Simulation summary

Compound  System  Theory  Remark  Result
tetragonal Hf0.5Zr0.5O2:La,P (P42/nmc, 3.12% La and 3.12% P relative to all cations)  zero stress, one Hf15Zr15LaPO64 special quasirandom structure (SQS)  PBEsol  the same calculation in r2SCAN+rVV10 missed its lab check; the tetragonal cell is distorted, and is tetragonal only on average; linear only in small fields  mean static permittivity (at fixed strain) 42.2; lowest principal static permittivity (at fixed strain) 23.6; middle principal static permittivity (at fixed strain) 47.6; highest principal static permittivity (at fixed strain) 55.3
cation-anion co-doped m-Hf0.5Zr0.5O2 (P21/c), La on 6.25% of cation sites, H on 3.12% of anion sites  zero stress, one Hf15Zr15La2O62H2 special quasirandom structure (SQS)  PBEsol  -  mean static permittivity (at fixed strain) 20.0; lowest principal static permittivity (at fixed strain) 16.6; middle principal static permittivity (at fixed strain) 20.9; highest principal static permittivity (at fixed strain) 22.6
tetragonal (P42/nmc) Hf0.25Zr0.75O2 with Gd on 6.25% of the cation sites and compensating vacancies on 1.56% of the O sites  stress-free, one quasi-random Zr23Hf7Gd2O63 cell  PBEsol  the same calculation in r2SCAN+rVV10 missed its lab check  mean static permittivity (at fixed strain) 44.1; lowest principal static permittivity (at fixed strain) 23.2; middle principal static permittivity (at fixed strain) 49.1; highest principal static permittivity (at fixed strain) 60.0
polar orthorhombic (Pca21) HfO2 with Sr on 6.25% of the cation sites and Ta on 12.5% of the cation sites  stress-free, one quasi-random Hf26Ta4Sr2O64 cell  r²SCAN+rVV10  -  mean static permittivity (at fixed strain) 23.9; static permittivity along the long axis a (at fixed strain) 20.3; static permittivity along b (at fixed strain) 27.3; static permittivity along the polar axis c (at fixed strain) 24.1
perovskite CaTiO3 with 1 Ga for Ti and 1 Ta for Ti in 8 formula units  lowest arrangement found, stress-free, space group P1, pseudocubic axes a ≤ b ≤ c, single domain at 0 K and fixed strain  PBEsol  the same calculation in r2SCAN+rVV10 missed its lab check; a very soft mode makes the permittivity uncertain along one axis; functionals disagree over twofold along one direction; the cell is polar, so this may be a frozen ferroelectric's response; r2SCAN+rVV10 overestimates undoped CaTiO3's permittivity  mean static permittivity 257; static permittivity along a 216; static permittivity along b 451; static permittivity along c 105
tetragonal ZrO2:Sn (P42/nmc, Sn at 6.25% of cations)  +2% biaxial strain relative to the polar phase's (111) plane, lowest-energy orientation for this phase, one Zr30Sn2O64 SQS cell  PBEsol  the same calculation in r2SCAN+rVV10 missed its lab check; the tetragonal cell is distorted, and is tetragonal only on average  mean static permittivity (at fixed strain) 53.9; static permittivity normal to the film (at fixed strain, with its fourfold axis at about 55° to the film's normal) 31.5; lowest principal static permittivity (at fixed strain) 19.1; middle principal static permittivity (at fixed strain) 40.7; highest principal static permittivity (at fixed strain) 101.9
Zr-doped Sr4Ti3O10 (Ruddlesden-Popper phase, 2 Ti replaced per 2 formula units)  lowest-energy arrangement among those sampled, no residual stress, space group P21/c, a ≤ b on the ideal RP lattice, single domain, 0 K, constant-strain conditions  r²SCAN+rVV10 with PBEsol's Born charges and ε∞  this method missed its lab check; the Ruddlesden-Popper cell can't hold tilts that may lower it; functionals disagree over twofold along one direction  mean static permittivity 139; static permittivity along a 195; static permittivity along b 195; static permittivity along c 27.4
Al,Gd-codoped t-HfO2 (P42/nmc) with 6.25% Al and 6.25% Gd on the cation sublattice and 3.12% of O sites vacant for charge compensation  zero stress, one Hf28Al2Gd2O62 special quasirandom structure (SQS)  r²SCAN+rVV10  this method missed its lab check; the tetragonal cell is distorted, and is tetragonal only on average  mean static permittivity (at fixed strain) 25.8; lowest principal static permittivity (at fixed strain) 22.4; middle principal static permittivity (at fixed strain) 23.8; highest principal static permittivity (at fixed strain) 31.1
Pca21 ZrO2 with Se replacing 3.12% of the anions  fully relaxed Zr32O62Se2 supercell  r2SCAN  -  mean static permittivity (at fixed strain) 28.7; static permittivity along the long axis a (at fixed strain) 24.2; static permittivity along b (at fixed strain) 29.1; static permittivity along the polar axis c (at fixed strain) 32.8
m-phase HfO2 (P21/c) containing calcium at 3.12% and tantalum at 6.25% of all cations  zero stress, one Hf29Ta2CaO64 special quasirandom structure (SQS)  HSE06  -  mean static permittivity (at fixed strain) 17.5; lowest principal static permittivity (at fixed strain) 14.6; middle principal static permittivity (at fixed strain) 18.1; highest principal static permittivity (at fixed strain) 19.9
polar orthorhombic (Pca21) Hf0.5Zr0.5O2 with Ba on 6.25% of the cation sites and compensating vacancies on 3.12% of the O sites  (111) film at 0% biaxial strain, one quasi-random Hf15Zr15Ba2O62 cell  PBEsol  not checked against measurements  mean static permittivity (at fixed strain) 24.9; static permittivity normal to the film (at fixed strain) 25.6; mean optical permittivity 5.26; static permittivity along the long axis a (at fixed strain) 22.6; static permittivity along b (at fixed strain) 25.2; static permittivity along the polar axis c (at fixed strain) 26.8
perovskite SrZrO3 with 1 Mg for Zr and 2 La for Sr in 8 formula units  lowest arrangement found, stress-free, space group P1, pseudocubic axes a ≤ b ≤ c, single domain at 0 K and fixed strain  r²SCAN+rVV10 with PBEsol's Born charges and ε∞  this method missed its lab check; the cell is polar, so this may be a frozen ferroelectric's response  mean static permittivity 31.4; static permittivity along a 32.1; static permittivity along b 31.3; static permittivity along c 31.0
m-phase Hf0.5Zr0.5O2 (P21/c) containing yttrium at 9.38% and vanadium at 9.38% of all cations  zero stress, one Hf13Zr13Y3V3O64 special quasirandom structure (SQS)  HSE06  -  mean static permittivity (at fixed strain) 21.4; lowest principal static permittivity (at fixed strain) 16.7; middle principal static permittivity (at fixed strain) 22.3; highest principal static permittivity (at fixed strain) 25.3
t-HfO2:Y (P42/nmc) with 12.5% Y on the cation sublattice and 3.12% charge-compensating V_O on the O sublattice  +2% biaxial strain relative to the polar phase's (001) plane, lowest-energy orientation for this phase, one Hf28Y4O62 SQS cell  PBEsol  the same calculation in r2SCAN+rVV10 missed its lab check; the tetragonal cell is distorted, and is tetragonal only on average  mean static permittivity (at fixed strain) 23.5; static permittivity normal to the film (at fixed strain, with its fourfold axis in the film's plane) 24.6; lowest principal static permittivity (at fixed strain) 19.2; middle principal static permittivity (at fixed strain) 24.1; highest principal static permittivity (at fixed strain) 27.2
vacancy-compensated Pr-doped Pca2₁ Hf0.5Zr0.5O2, Pr on 12.5% of cation sites and vacancies on 3.12% of O sites  zero stress, one Hf14Zr14Pr4O62 special quasirandom structure (SQS)  LDA  -  mean static permittivity (at fixed strain) 25.0; static permittivity along the long axis a (at fixed strain) 21.6; static permittivity along b (at fixed strain) 25.6; static permittivity along the polar axis c (at fixed strain) 27.9
BaTiO3 in the perovskite structure with 1 Sr and 1 Hf substituting for Ba and Ti, respectively, per 8 f.u.  single-domain crystal at 0 K modeled by one zero-stress SQS, strain held fixed, space group R3m, pseudocubic lattice constants a ≤ b ≤ c  LDA  the same calculation in r2SCAN+rVV10 missed its lab check; the cell is polar, so this may be a frozen ferroelectric's response  mean static permittivity 62.3; static permittivity along a 62.3; static permittivity along b 62.3; static permittivity along c 62.3
anatase TiO2 with 2 Al for Ti and 1 O vacancy in 32 formula units  lowest arrangement found, stress-free, space group C2/m, the ideal anatase cell's axes a ≤ b, single domain at 0 K and fixed strain  PBEsol  the same calculation in r2SCAN+rVV10 missed its lab check  mean static permittivity 44.6; static permittivity along a 48.9; static permittivity along b 57.9; static permittivity along c 26.9
perovskite SrHfO3 with 1 In and 1 Nb both substituting for Hf per 8 formula units  minimum-energy arrangement found, unstressed, SG P-1, axes of the pseudocubic cell labeled a ≤ b ≤ c, single domain, T = 0 K, fixed strain  r²SCAN+rVV10 with PBEsol's Born charges and ε∞  this method missed its lab check  mean static permittivity 31.9; static permittivity along a 35.0; static permittivity along b 33.8; static permittivity along c 27.0
tetragonal P42/nmc ZrO2 co-doped with Sc on 6.25% of cation sites and Cl on 3.12% of anion sites  zero stress, one Zr30Sc2O62Cl2 special quasirandom structure (SQS)  PBEsol  the same calculation in r2SCAN+rVV10 missed its lab check; the tetragonal cell is distorted, and is tetragonal only on average; linear only in small fields; functionals disagree widely  mean static permittivity (at fixed strain) 58.2; lowest principal static permittivity (at fixed strain) 20.5; middle principal static permittivity (at fixed strain) 46.1; highest principal static permittivity (at fixed strain) 108.0
CaTiO3 in the perovskite structure with 1 Na and 1 Ta substituting for Ca and Ti, respectively, per 8 f.u.  one stress-free quasi-random supercell, space group: P1, pseudocubic axes: a ≤ b ≤ c, single domain, temperature: 0 K, strain: fixed  LDA  the same calculation in r2SCAN+rVV10 missed its lab check; the perovskite cell's tilts and polarity may come from its cation order; the cell is polar, so this may be a frozen ferroelectric's response; r2SCAN+rVV10 overestimates undoped CaTiO3's permittivity  mean static permittivity 159; static permittivity along a 140; static permittivity along b 242; static permittivity along c 94.0
rock-salt MgO with 6 Be for Mg in 16 formula units  one quasi-random cell, stress-free, space group P1, pseudocubic axes a ≤ b ≤ c, single domain at 0 K and fixed strain  LDA  the same calculation in r2SCAN+rVV10 missed its lab check; the rock-salt cell is probably only metastable; the rock-salt cell is far from its ideal form; r2SCAN+rVV10 misses the rise in permittivity seen in real (Be,Mg)O films  mean static permittivity 9.61; static permittivity along a 7.15; static permittivity along b 14.6; static permittivity along c 7.06
Ruddlesden-Popper Sr4Ti3O10 with 2 Ca for Sr in 2 formula units  lowest arrangement found, stress-free, space group Pc, the ideal Ruddlesden-Popper cell's axes a ≤ b, single domain at 0 K and fixed strain  PBEsol  the same calculation in r2SCAN+rVV10 missed its lab check; the Ruddlesden-Popper cell can't hold tilts that may lower it; the cell is polar, so this may be a frozen ferroelectric's response  mean static permittivity 146; static permittivity along a 199; static permittivity along b 199; static permittivity along c 39.4
Pr-doped m-ZrO2 (P21/c), 18.8 cat% Pr, with 4.69% compensating O vacancies  zero stress, one Zr26Pr6O61 special quasirandom structure (SQS)  PBEsol  -  mean static permittivity (at fixed strain) 21.6; lowest principal static permittivity (at fixed strain) 18.9; middle principal static permittivity (at fixed strain) 22.0; highest principal static permittivity (at fixed strain) 23.9
tetragonal Hf0.5Zr0.5O2:Si,Ce (P42/nmc, 6.25% Si and 6.25% Ce relative to all cations)  zero stress, one Hf14Zr14Si2Ce2O64 special quasirandom structure (SQS)  PBEsol  the same calculation in r2SCAN+rVV10 missed its lab check; the tetragonal cell is distorted, and is tetragonal only on average; the cell is held, and may deform if free; linear only in small fields; functionals disagree widely  mean static permittivity (at fixed strain) 35.6; lowest principal static permittivity (at fixed strain) 20.4; middle principal static permittivity (at fixed strain) 41.0; highest principal static permittivity (at fixed strain) 45.5
perovskite SrZrO3 with 1 In and 1 Nb both substituting for Zr per 8 formula units  minimum-energy arrangement found, unstressed, SG P-1, axes of the pseudocubic cell labeled a ≤ b ≤ c, single domain, T = 0 K, fixed strain  LDA  the same calculation in r2SCAN+rVV10 missed its lab check  mean static permittivity 35.7; static permittivity along a 39.8; static permittivity along b 37.4; static permittivity along c 29.9
perovskite-phase SrHfO3 with 2 bismuth substituted for strontium and 1 strontium vacancy for every 8 formula units  minimum-energy configuration among those sampled, fully optimized, Pm symmetry, a ≤ b ≤ c in pseudocubic notation, monodomain, clamped-cell response at 0 K  r²SCAN+rVV10 with PBEsol's Born charges and ε∞  this method missed its lab check; the cell is polar, so this may be a frozen ferroelectric's response  mean static permittivity 33.7; static permittivity along a 40.3; static permittivity along b 25.8; static permittivity along c 35.1
perovskite SrHfO3 with 2 K for Sr and 1 O vacancy per 8 formula units  minimum-energy configuration among those sampled, fully optimized, Pm symmetry, a ≤ b ≤ c in pseudocubic notation, monodomain, clamped-cell response at 0 K  LDA  the same calculation in r2SCAN+rVV10 missed its lab check  mean static permittivity 26.4; static permittivity along a 27.5; static permittivity along b 26.0; static permittivity along c 25.6
m-phase ZrO2 (P21/c) containing strontium at 6.25% and tantalum at 12.5% of all cations  zero stress, one Zr26Ta4Sr2O64 special quasirandom structure (SQS)  PBEsol  -  mean static permittivity (at fixed strain) 21.9; lowest principal static permittivity (at fixed strain) 17.5; middle principal static permittivity (at fixed strain) 23.1; highest principal static permittivity (at fixed strain) 25.1
m-phase HfO2 (P21/c) containing barium at 3.12% and molybdenum at 3.12% of all cations  zero stress, one Hf30BaMoO64 special quasirandom structure (SQS)  LDA  -  mean static permittivity (at fixed strain) 19.0; lowest principal static permittivity (at fixed strain) 15.4; middle principal static permittivity (at fixed strain) 19.8; highest principal static permittivity (at fixed strain) 21.6
tetragonal HfO2:Y,P (P42/nmc, 3.12% Y and 3.12% P relative to all cations)  zero stress, one Hf30YPO64 special quasirandom structure (SQS)  PBEsol  the same calculation in r2SCAN+rVV10 missed its lab check; the tetragonal cell is distorted, and is tetragonal only on average; the cell is held, and may deform if free  mean static permittivity (at fixed strain) 42.5; lowest principal static permittivity (at fixed strain) 24.0; middle principal static permittivity (at fixed strain) 49.7; highest principal static permittivity (at fixed strain) 53.7
polar orthorhombic (Pca21) ZrO2 with Si on 3.12% of the cation sites and Sn on 3.12% of the cation sites  stress-free, one quasi-random Zr30SiSnO64 cell  r²SCAN+rVV10  -  mean static permittivity (at fixed strain) 26.3; static permittivity along the long axis a (at fixed strain) 20.6; static permittivity along b (at fixed strain) 28.2; static permittivity along the polar axis c (at fixed strain) 30.2
tetragonal (P42/nmc) ZrO2 with Ba on 3.12% of the cation sites and W on 3.12% of the cation sites  stress-free, one quasi-random Zr30BaWO64 cell  r²SCAN+rVV10  this method missed its lab check; functionals disagree widely  mean static permittivity (at fixed strain) 49.6; lowest principal static permittivity (at fixed strain) 20.6; middle principal static permittivity (at fixed strain) 56.9; highest principal static permittivity (at fixed strain) 71.2